Calculated properties

HSE06 gives orthorhombic K₂PbZn (Cmcm, orthorhombic) a theoretical min. direct gap of 0.80 eV, a theoretical SOC-corrected band gap of 0.58 eV and a theoretical smallest same-k valence-to-conduction gap with SOC of 0.90 eV. r2SCAN gives monoclinic Ag₂CrS₆Ti₂ (C2/m, monoclinic) a theoretical min. direct gap of 0.26 eV. HSE06 gives CoPdP2O7 (C2) a theoretical min. direct gap of 2.67 eV. HSE06 gives monoclinic ordered In₀.₅Ga₀.₅F₂ (C2/m, monoclinic) a theoretical min. direct gap of 3.55 eV and a theoretical SOC-corrected band gap of 3.30 eV.